Simulation summary

When CdCl2 in R-3m is calculated with rev-vdW-DF2 (remark: without LO-TO splitting), the top optical phonon is 223 cm⁻¹.

When Cs₂TiPAs in Immm is calculated with SevenNet-l3i5 (machine-learned potential) (remark: without LO-TO splitting), the top optical phonon is 230 cm⁻¹.

We ran MACE-MPA-0+D3(BJ) (machine-learned potential) on TiSiN₂O in Cc (+2.4% biaxial (001) strain at constant perpendicular cell length) (remark: doubtful: it relaxed to a cell whose proportions differ from the given one's by over 8%; without LO-TO splitting) and found that its top optical phonon is 847 cm⁻¹.

We ran PET-OMAD-S (machine-learned potential) on Sc₄InN₅ in R-3m (remark: without LO-TO splitting) and found that its top optical phonon is 640 cm⁻¹.